Calculated properties

Compound & Space group & Theory & Result \\
\hline
orthorhombic Cu4 La1 Si2 & Cmmm, #65 & r2SCAN & interband ε2 (0.5 eV) 34; interband ε2 (0.75 eV) 23; interband ε2 (1 eV) 21; interband ε2 (1.25 eV) 18; interband ε2 (1.5 eV) 13; interband ε2 (2 eV) 14 \\
trigonal Ba2 Ir1 Si1 & P-3m1, #164 & r2SCAN & interband ε2 (0.5 eV) 4.1; interband ε2 (0.75 eV) 0.92; interband ε2 (1 eV) 2.8; interband ε2 (1.25 eV) 13; interband ε2 (1.5 eV) 14; interband ε2 (2 eV) 13 \\
Y2IrPt3Al4 & P-4m2 & r2SCAN & interband ε2 (3 eV) 8.1; interband ε2 (5 eV) 7.5 \\
MgRh4Zn2Si & P4/mmm & r2SCAN & interband ε2 (0.5 eV) 26; interband ε2 (0.75 eV) 21; interband ε2 (1 eV) 19; interband ε2 (1.25 eV) 16; interband ε2 (1.5 eV) 16; interband ε2 (2 eV) 17 \\
orthorhombic Rh5 Zn1 Zr6 & Immm, #71 & r2SCAN & interband ε2 (3 eV) 12; interband ε2 (5 eV) 13 \\
tetragonal Ca1 Pd1 Y2 & P4/mmm, #123 & r2SCAN & interband ε2 (3 eV) 3.3; interband ε2 (5 eV) 6.4 \\
Ga2GeBi & I-42d & r²SCAN+rVV10 & interband ε2 (3 eV) 8.9; interband ε2 (5 eV) 8.6 \\
PtSn5 & I4/mcm & r2SCAN & interband ε2 (0.5 eV) 115; interband ε2 (0.75 eV) 76; interband ε2 (1 eV) 63; interband ε2 (1.25 eV) 60; interband ε2 (1.5 eV) 44; interband ε2 (2 eV) 32 \\
TiIr3Ga2 & P4/mmm & r2SCAN & interband ε2 (0.5 eV) 24; interband ε2 (0.75 eV) 15; interband ε2 (1 eV) 16; interband ε2 (1.25 eV) 21; interband ε2 (1.5 eV) 23; interband ε2 (2 eV) 16 \\
tetragonal Al1 Hf4 Pd15 & P4/mmm, #123 & r2SCAN & interband ε2 (0.5 eV) 23; interband ε2 (0.75 eV) 12; interband ε2 (1 eV) 11; interband ε2 (1.25 eV) 13; interband ε2 (1.5 eV) 20; interband ε2 (2 eV) 34 \\
orthorhombic Ag4 Ca1 Si2 & Cmmm, #65 & r2SCAN & interband ε2 (0.5 eV) 25; interband ε2 (0.75 eV) 24; interband ε2 (1 eV) 18; interband ε2 (1.25 eV) 15; interband ε2 (1.5 eV) 13; interband ε2 (2 eV) 11 \\
RaAgO2 & P4/mmm & r2SCAN & interband ε2 (0.5 eV) 0.00; interband ε2 (0.75 eV) 0.16; interband ε2 (1 eV) 0.70; interband ε2 (1.25 eV) 0.96; interband ε2 (1.5 eV) 1.1; interband ε2 (2 eV) 0.92 \\